Calculated properties

formula; space group; functional; result
Zr2V3Ge4; P2_1/c, monoclinic; DFT-r2SCAN; "dNN(V–Ge) 2.46 angstrom; dNN(Zr–Ge) 2.73 angstrom"
Ca5Zn4Ge; P4/mmm, tetragonal; DFT-r2SCAN; "dNN(Ca–Ge) 3.13 angstrom; dNN(Ca–Zn) 3.14 angstrom"
CrNi3Pd12; P4/mmm, tetragonal; DFT-r2SCAN; "dNN(Ni–Pd) 2.70 angstrom; minimum Pd–Pd interatomic distance 2.70 angstrom; dNN(Cr–Pd) 2.72 angstrom"
Ba3In2Sn4; C2/m, monoclinic; DFT-r2SCAN; "dNN(In–Sn) 2.91 angstrom; minimum Sn–Sn interatomic distance 2.98 angstrom; dNN(Ba–Sn) 3.44 angstrom"